Computed values

Rb2Zn3S4 (Ibam)
functional: DD-r2SCANH with spin-orbit coupling
excess of the least direct gap over the band gap by DD-r2SCANH: 0.00 eV

monoclinic OsSbTe (No. 14)
functional: HSE06
theoretical least direct gap: 1.97 eV

orthorhombic Rb2CrO3 (rubidium chromium oxide) (No. 64)
functional: r2SCAN
theoretical band gap: 1.4 eV

orthorhombic Hf4CN (No. 74)
functional: r2SCAN
shear modulus: 48 GPa
Young's modulus: 131 GPa

Ga4S (I4/m)
functional: Meep, on r2SCAN+rVV10
wire-grid extinction ratio at 193 nm: 7.7 dB
wire-grid transmittance at 193 nm: 28 %

Li2CdSnS4 (Pmn21)
functional: derived from AMSET without the carriers' screening of phonons (r2SCAN's bands fitted to HSE06's, with spin-orbit coupling), and from the phonons' Boltzmann equation (r2SCAN)
peak figure of merit with electrons at 600 K for the lattice scaled from 300 K: 0.058

tetragonal Sc2Rh5ZnB2 (scandium rhodium zinc boride) (No. 127)
functional: r2SCAN+rVV10
bulk modulus: 212 GPa

orthorhombic CaYSi2 (calcium yttrium silicide) (No. 38)
functional: r2SCAN, from the optical spectrum
plasma energy of the free electrons: 3.26 eV

tetragonal AgHg2AlTe4 (silver mercury aluminum telluride) (No. 121)
functional: r2SCAN+rVV10
magnetic moment: 0.0 μB/atom

Ba2Zr7O16 (R-3)
functional: Boltzmann equation in the hybrid HSE06
share of the lattice thermal conductivity that is tunnelling between modes at 300 K by the Boltzmann equation in HSE06: 14.64 %
ratio of the best direction's lattice thermal conductivity to the worst's at 300 K by the Boltzmann equation in HSE06: 1.31
lattice thermal conductivity in HSE06 at 300 K in the worst direction: 4.34 W/(m K)
mean width of the phonons, as a share of their frequency, at 300 K by the Boltzmann equation in HSE06: 2.68 %
mean lattice thermal conductivity at 300 K by the Boltzmann equation in HSE06: 4.79 W/(m K)

tetragonal SmAsO4 (No. 88)
functional: r2SCAN
bulk modulus: 155 GPa

chalcopyrite AgGaSe2 (I-42d)
functional: r2SCAN
electronic permittivity by r2SCAN: 7.76
experiment: electronic permittivity 6.8 (chalcopyrite)

Nb3Mo3SnSi (R3)
functional: the bands' velocities (r2SCAN, with PBEsol's spin-orbit correction)
plasma energy in r2SCAN, with any correction for spin-orbit coupling: 2.98 eV

orthorhombic SrTi4O9 (strontium titanium oxide) (No. 59)
functional: r2SCAN
bulk modulus: 98 GPa

orthorhombic Er-Zn compound ErZn2 (No. 74)
functional: r2SCAN
plasma energy in r2SCAN: 4.39 eV
resistivity at 300 K of a square wire 8 nm wide in r2SCAN: 32.5 μΩ cm
phonon-limited resistivity at 77 K by Ziman's formula in r2SCAN: 5.53 μΩ cm
Drude lifetime of the electrons at 300 K in r2SCAN: 9.0 fs
rise of the phonon-limited resistivity with temperature at 300 K in r2SCAN: 0.348 % per K
ratio of the highest to the lowest resistivity by direction in r2SCAN: 1.67

cubic Cd3BeSe4 (cadmium beryllium selenide) (No. 215)
functional: full matrix elements in PBEsol, on HSE06's bands
hole mobility from full matrix elements: 26 cm²/(V s)